I-copper tungsten selenide, temperature: 300
functional: derived from AMSET without the carriers' screening of phonons (r2SCAN's bands fitted to HSE06's, with spin-orbit coupling), and from the phonons' Boltzmann equation (r2SCAN+rVV10)
p-type zT_max at 600 K with κ_lat extrapolated from 300 K: 0.6

Cd2SrSb2 [P-3m1, No. 164], temperature: 300
functional: derived from AMSET without the carriers' screening of phonons (r2SCAN's bands fitted to HSE06's, with spin-orbit coupling), and from the phonons' Boltzmann equation (r2SCAN+rVV10)
p-type zT_max at 600 K with κ_lat extrapolated from 300 K: 0.53

WAuCuTe4 [P-42c, No. 112], temperature: 300
functional: derived from AMSET without the carriers' screening of phonons (r2SCAN's bands fitted to HSE06's, with spin-orbit coupling), and from the phonons' Boltzmann equation (r2SCAN)
p-type zT_max at 600 K with κ_lat extrapolated from 300 K: 0.87

copper tantalum telluride (Cu3TaTe4) [P-43m, No. 215], temperature: 300
functional: derived from AMSET without the carriers' screening of phonons (r2SCAN's bands fitted to HSE06's, with spin-orbit coupling), and from the phonons' Boltzmann equation (r2SCAN)
p-type zT_max at 600 K with κ_lat extrapolated from 300 K: 0.7